tetragonal TiRu2NiAl2 [P4mm, #99]
functional: DFT (PBEsol)
calculated band gap: 0.00 eV

AmP [Fm-3m], (110) surface, 6.0 Å film
functional: hybrid DFT (HSE06)
calculated band gap: 0.00 eV